Simulation summary

Ca2InNbO6 (P21/c), (010) surface, ending in O over O and Ca, from the bulk band edges / DFT-HSE06 / ionization energy: 7.81 eV